Calculated properties

Crystal & Space group & Case & Functional & Single-axis r.m.s. vibration amplitude of platinum at 298 K calculated with the PBEsol functional [Å] \\
\hline
SnPtMgLi & F$\bar{4}$3m, cubic & element: Pt & PBEsol, harmonic & 0.097 \\